Calculations on Li3CoNi3Al7 in #160 with r2SCAN yield a net magnetic moment μ of 0.00 μB per atom.

With r²SCAN+rVV10, we obtain for LuYS3 in #44 a hole effective mass in the heaviest direction of 1.09 m₀, an energy separation between the highest and second-highest valence bands at the VBM k-point of 0.10 eV, a minimum CB to CB+1 separation ΔE_min around the CBM of 1.62 eV and a minimum VB1–VB2 splitting over states near the VBM of 0.05 eV.

With HSE06, we obtain for KLiAl2Te4 in I-4 a theoretical Eg^dir of 2.86 eV and a theoretical SOC-corrected band gap of 2.64 eV.

With r2SCAN, we obtain for BeTeO4 in C2221 a ρ of 3.98 g/cm^3 and a crystal binding energy relative to isolated atoms of 4.38 eV atom⁻¹.

With r2SCAN, we obtain for gallium tantalate in #109 a cell volume per atom of 10.8 A^3/atom.

Calculations on MgMoF6 in R-3 with r²SCAN+U yield a ρ of 3.66 g/cm^3 and an energy above the convex hull of competing phases of -35 meV atom⁻¹.

Calculations on Rb2Mg2W3O12 in P213 with r2SCAN yield a net magnetic moment μ of 0.00 μB per atom.

With HSE06, we obtain for AgCa2YS4 in #10 a theoretical bandgap energy of 1.96 eV.